Calculated properties

Q: What does PW91 give for the (100) surface of In2TeS [Pmn21] (4.2 Å film) (remark: doubtful: it includes the strain energy of another functional's geometry)?
A: The specific surface energy is 0.03 J/m².

Task: estimate the DFT-PBE result for the (110) surface of HgTe [F-43m] (11.7 Å film).
Answer: specific surface energy 0.12 J/m²

Q: What does WC give for the (100) surface of TaNb [Cmmm] (9.8 Å film) (remark: doubtful: it includes the strain energy of another functional's geometry)?
A: The specific surface energy is 2.64 J/m².

Q: What does DFT-r2SCAN give for the (10-10) surface of wurtzite ZnO [P63mc] (11.2 Å film)?
A: The specific surface energy is 1.12 J/m².

Task: estimate the DFT (LDA) result for the (0001) surface of β-tritin tetranitride (t_film = 3.4 Å) (remark: doubtful: it includes the strain energy of another functional's geometry).
Answer: specific surface energy 1.04 J/m²

Q: What does DFT-PBE give for the (100) surface of NiCu₅ [No. 12] (t_film = 18.4 Å) (remark: doubtful: it includes the strain energy of another functional's geometry)?
A: The specific surface energy is 1.76 J/m².

Task: estimate the DFT-PBEsol result for the (001) surface of RhO2 [P42/mnm] (7.7 Å film).
Answer: specific surface energy 2.32 J/m²

Task: estimate the DFT-PBEsol result for the (110) surface of HfTiNbN₃ [No. 107] (t_film = 6.6 Å).
Answer: specific surface energy 1.58 J/m²

Task: estimate the PBE+D3(BJ) result for the (010) surface of SnMgO₂ [No. 11] (t_film = 3.5 Å) (remark: doubtful: it includes the strain energy of another functional's geometry).
Answer: specific surface energy 0.96 J/m²

Q: What does DFT (LDA) give for the (001) surface of Ta₂NbC₃ [No. 139] (t_film = 20.2 Å) (remark: doubtful: it includes the strain energy of another functional's geometry)?
A: The specific surface energy is 1.90 J/m².

Q: What does DFT-PBEsol give for the (100) surface of SrRu₂As₂ [No. 139] (t_film = 6.3 Å)?
A: The specific surface energy is 1.55 J/m².

Q: What does DFT-PBE give for the (001) surface of PtSnSe [No. 198] (t_film = 9.5 Å)?
A: The specific surface energy is 0.72 J/m².

Q: What does DFT-PBE give for the (110) surface of MgZnO2 [P4/mmm] (4.2 Å film) (remark: doubtful: it includes the strain energy of another functional's geometry)?
A: The specific surface energy is 0.64 J/m².

Task: estimate the DFT-PBEsol result for the (11-20) surface of PtAg3Cu4 [R3m] (4.1 Å film).
Answer: specific surface energy 1.58 J/m²

Task: estimate the SCAN result for the (010) surface of BeCd₂SSe₂ [No. 44] (t_film = 6.1 Å) (remark: doubtful: it includes the strain energy of another functional's geometry).
Answer: specific surface energy 0.49 J/m²

Task: estimate the DFT (LDA) result for the (100) surface of monoclinic cobalt monogermanide (t_film = 5.7 Å) (remark: doubtful: it includes the strain energy of another functional's geometry).
Answer: specific surface energy 2.17 J/m²